{"formula": "alpha-Sn", "sg": "Fd-3m", "xc": "DFT (LDA)", "Vickers hardness (empirical estimate) [GPa]": 3.554, "longitudinal speed of sound in a polycrystal [km/s]": 3.637, "transverse speed of sound in a polycrystal [km/s]": 2.013, "elastic Debye temperature [K]": 206.2, "experimental value": "Debye temperature = 210 K (gray, calorimetric, low-temperature limit); Sn (I41/amd): Knoop hardness = 7.2 kgf/mm², or 0.0706 GPa (polycrystal, 50 g load), longitudinal speed of sound = 3380 m/s, or 3.38 km/s (293 K), transverse speed of sound = 1670 m/s (298 K, rolled)"}
{"formula": "InSb-I", "xc": "DFT-PBEsol", "Vickers hardness (empirical estimate) [GPa]": 3.122, "longitudinal speed of sound in a polycrystal [km/s]": 3.518, "transverse speed of sound in a polycrystal [km/s]": 1.911, "elastic Debye temperature [K]": 194.6, "experimental value": "Knoop hardness = 223 kgf/mm² (zincblende, 300 K), longitudinal speed of sound = 3.59 km/s (293 K), transverse speed of sound = 1.91 km/s (293 K), Debye temperature = 200 K (zincblende, from elastic constants)"}
{"formula": "zinc-blende GaAs", "sg": "F-43m", "xc": "GFN1-xTB (tight binding)", "Vickers hardness (empirical estimate) [GPa]": 4.503, "longitudinal speed of sound in a polycrystal [km/s]": 4.374, "transverse speed of sound in a polycrystal [km/s]": 2.445, "elastic Debye temperature [K]": 280.6, "experimental value": "Knoop hardness = 750 kgf/mm² (cubic, 298 K), longitudinal speed of sound = 5.24 km/s, transverse speed of sound = 3.35 km/s (300 K), Debye temperature = 360 K (effective value at 300 K)"}
{"formula": "zinc-blende GaSb", "sg": "F-43m", "xc": "PBEsol+D3", "Vickers hardness (empirical estimate) [GPa]": 4.632, "longitudinal speed of sound in a polycrystal [km/s]": 4.072, "transverse speed of sound in a polycrystal [km/s]": 2.348, "elastic Debye temperature [K]": 253.9, "experimental value": "microindentation hardness = 469 kgf/mm² (zinc blende, 20 g load, PMT-3 microhardness tester), longitudinal speed of sound = 4.26 km/s (298 K), transverse speed of sound = 2.52 km/s, Debye temperature = 266 K (zincblende, 300 K)"}
{"formula": "diamond-cubic Ge", "xc": "DFT-PBE", "Vickers hardness (empirical estimate) [GPa]": 6.603, "longitudinal speed of sound in a polycrystal [km/s]": 4.849, "transverse speed of sound in a polycrystal [km/s]": 2.950, "elastic Debye temperature [K]": 336.4, "experimental value": "Knoop hardness = 800 kgf/mm² (diamond, 298 K), longitudinal speed of sound = 5.32 km/s, transverse speed of sound = 3.2 km/s (cubic), Debye temperature = 374 K (pure)"}